α-cristobalite SiO2(101) with 4.9 single silanols per nm², surface O atom (bonded to Si, and to Si of the adsorbate; level with the adsorbate-free surface's top heavy atom) beside the adsorbed product of the step O-SiMe2(OMe)* + O3 → O-SiMe(OMe)(OOOMe)* (earlier: SiMe2(OMe)2 binds at O-H and loses OMe as MeOH), coverage 0.61 per nm² by r²SCAN+rVV10 (remark: the product may have lower forms) => length of the O–Si bond 1.61 Å, O–Si(ads) bond length 1.60 Å